According to vdW-DF-cx, the tantalum tungsten molybdenum selenide Ta2WMoSe8 (P3m1) has a near-Fermi-level density of states (DOS, window half-width ≈ 0.4 eV) of 0.353 states/eV per atom. According to r2SCAN meta-GGA, the niobium tungsten oxide NbWO4 (Pmn21) has a near-Fermi-level density of states (DOS, window half-width ≈ 0.4 eV) of 0.406 states/eV per atom. At the DFT (PBEsol) level, the tantalum niobium oxide TaNb3O8 (C2/m) (P = 15 GPa) shows a near-Fermi-level density of states (DOS, window half-width ≈ 0.4 eV) of 0.402 states/eV per atom. According to GFN1-xTB (tight binding), the molybdenum rhenium sulfide Mo3ReS8 (Pmm2) (+0.5% uniaxial deformation along [010]) (remark: doubtful: it relaxed to a cell whose proportions differ from the given one's by over 8%) has a near-Fermi-level density of states (DOS, window half-width ≈ 0.4 eV) of 0.229 states/eV per atom, a strain energy Es of 0.098 meV per atom and a uniaxial normal stress (compression negative) of 0.388 GPa. At the r2SCAN meta-GGA level, Ti2CoNi3Si6 (Amm2) shows a near-Fermi-level density of states (DOS, window half-width ≈ 0.4 eV) of 0.287 states/eV per atom. At the DFT (PBE) level, Hf5Nb2N7 (C2/m) (on the lattice of Ti5Nb2N7) shows a near-Fermi-level density of states (DOS, window half-width ≈ 0.4 eV) of 0.263 states/eV per atom. According to DFT (PBEsol), intermetallic Pt2AuCuAl12 (P3m1) (P = 20 GPa) has a near-Fermi-level density of states (DOS, window half-width ≈ 0.4 eV) of 0.316 states/eV per atom. At the DFT (PBEsol) level, the vanadium aluminum oxide V2AlO4 (I41/amd) (-1.5% equibiaxial strain in (001)) (remark: doubtful) shows a near-Fermi-level density of states (DOS, window half-width ≈ 0.4 eV) of 0.373 states/eV per atom. According to DFT (PBEsol), the zirconium titanium nitride ZrTi7N4 (Amm2) (-2% uniaxial deformation along [001]) has a near-Fermi-level density of states (DOS, window half-width ≈ 0.4 eV) of 0.532 states/eV per atom. According to r2SCAN meta-GGA, ZnCdGeO3 (P4mm) has a near-Fermi-level density of states (DOS, window half-width ≈ 0.4 eV) of 0.118 states/eV per atom. According to DFT (PBE), intermetallic Fe7Co4Ni3 (Pm) has a near-Fermi-level density of states (DOS, window half-width ≈ 0.4 eV) of 1.013 states/eV per atom, a degree of spin polarisation around EF of -44.23 % and a largest single-site spin moment (m_max) of 2.619 μ_B. At the RPBE level, the hafnium zirconium nitride HfZr2N3 (P-6m2) (biaxially strained by +1% in the (0001) plane, cell otherwise fixed) shows a near-Fermi-level density of states (DOS, window half-width ≈ 0.4 eV) of 0.249 states/eV per atom.